Calculated properties

We ran r2SCAN on Bi5Os2O12 in C2/m and found that its formation energy is -1.20 eV/atom.
We ran r2SCAN on Ca2AgO2(AsO4) in Cmc21 and found that its formation energy is -1.94 eV/atom.
When ZrPt2Zn in Pmmn is calculated with r2SCAN, the colour CIELAB (L*) is 77, the colour CIELAB (a*) is 1, the colour CIELAB (b*) is 2 and the colour CIELAB (C*) is 3.
We ran r2SCAN on PtCu6Zn2 in C2/m and found that its unscreened plasma energy of free electrons is 7.20 eV, its least unscreened plasma energy over polarisations is 5.87 eV, its plasmonic quality −ε1/ε2 at 633 nm is 1.6, its sunlight absorbed by an opaque piece is 22 %, its daylight through a 10 nm film is 39 % and its width of hyperbolic range is 0.00 eV.
We ran r2SCAN on Ba5Sr2Ca in Pmc2_1 and found that its formation energy is 0.01 eV/atom.
When EuMnTeO6 in P312 is calculated with r2SCAN+U, the site moments (Eu) is 6.23 μB and the site moments (Mn) is 3.18 μB.
We ran r2SCAN on VAgAu6 in P4/mmm and found that its electrons per atom (filled shells, V 3d) is 3.8, its band centre from the Fermi level (filled shells, V 3d) is -1.23 eV, its electrons per atom (filled shells, Ag 4d) is 9.9, its band centre from the Fermi level (filled shells, Ag 4d) is -4.52 eV, its electrons per atom (filled shells, Au 5d) is 9.7 and its band centre from the Fermi level (filled shells, Au 5d) is -4.43 eV.
We ran r2SCAN on BaTi4O9 in Pmmn and found that its gap slope with pressure is 12.5 meV/GPa, its calculated gap slope with log volume is -1.90 eV, its calculated least direct gap slope with log volume is -2.60 eV and its hydrostatic bulk modulus is 152 GPa.